Q: What does r²SCAN give for Sr₇P₂N₈ (space group Cmce, No. 64)?
A: The largest atomic moment is 0.21 μB, the magnetisation is 0.00 T, the size of the spin polarisation at Fermi level is 0.0 % and the lead of parallel spins over the best other order is -18 meV per magnetic atom.

Task: estimate the r²SCAN+U result for CsAgNiF₆ (space group F222, No. 22).
Answer: largest atomic moment 1.04 μB and magnetisation 0.00 T

Task: estimate the r²SCAN+U+rVV10 result for bismuth manganite (BiMnO₃) (space group R3m, No. 160).
Answer: largest atomic moment 3.49 μB, magnetisation 0.74 T and size of the spin polarisation at Fermi level 100 %
Experimentally, BiMnO3 (monoclinic perovskite, C2) has an ordered moment of 3.2 μB (for Mn, 20 K, neutron powder diffraction). Experimentally, BiMnO3 (monoclinic perovskite, C2/c) has a saturation moment per atom of 0.72 μB.

Q: What does r²SCAN give for Ni₂ZrS₄ (space group Cmmm, No. 65)?
A: The largest atomic moment is 1.30 μB, the magnetisation is 0.00 T and the lead of parallel spins over the best other order is -312 meV per magnetic atom.

Q: What does GGA-PBEsol give for LiFeSn (space group P4/nmm, No. 129)?
A: The largest atomic moment is 1.87 μB, the magnetisation is 0.00 T, the size of the spin polarisation at Fermi level is 0.0 % and the lead of parallel spins over the best other order is -6 meV per magnetic atom.

Task: estimate the r²SCAN result for Cr₂Th₃P₂O₄ (space group I4/mmm, No. 139).
Answer: largest atomic moment 3.12 μB, magnetisation 0.00 T, size of the spin polarisation at Fermi level 0.0 % and lead of parallel spins over the best other order -412 meV per magnetic atom

Task: estimate the r²SCAN result for CuHgSi2O6 (space group Imma) (remark: the magnetic order is undecided).
Answer: largest atomic moment 0.71 μB, magnetisation 0.04 T and lead of parallel spins over the best other order 0.0 meV per magnetic atom

Q: What does r²SCAN give for K2Hf2As2O (space group I4/mmm)?
A: The largest atomic moment is 0.13 μB, the magnetisation is 0.06 T, the size of the spin polarisation at Fermi level is 0.0 % and the lead of parallel spins over the best other order is 0.0 meV per magnetic atom.

Q: What does r²SCAN+rVV10 give for Bi₄MnTe₄ (space group R3̄m, No. 166)?
A: The largest atomic moment is 4.47 μB, the magnetisation is 0.00 T, the size of the spin polarisation at Fermi level is 0.0 % and the lead of parallel spins over the best other order is -1 meV per magnetic atom.

Task: estimate the r²SCAN result for Os9Al7 (space group Pm-3m).
Answer: largest atomic moment 1.08 μB, magnetisation 0.00 T, size of the spin polarisation at Fermi level 0.0 % and lead of parallel spins over the best other order -103 meV per magnetic atom

Task: estimate the r²SCAN+U+rVV10 result for K₃NaFeCl₆ (space group P1̄, No. 2) (remark: the magnetic order is undecided).
Answer: largest atomic moment 3.62 μB, magnetisation 0.00 T and lead of parallel spins over the best other order 0.0 meV per magnetic atom

Q: What does r²SCAN+U give for CsNa₂MnO₄ (space group I4̄2m, No. 121)?
A: The largest atomic moment is 1.57 μB, the magnetisation is 0.00 T and the lead of parallel spins over the best other order is -1 meV per magnetic atom.